With HSE06, we obtain for a (100)-oriented surface of RbAgI2 (space group I-4m2) (film 9.0 angstroms in thickness) a mean distance to the nearest neighbour of 3.034 Å, a distance between the film's outermost nuclei of 9.648 Å and a shortest distance between two atoms of 2.767 Å.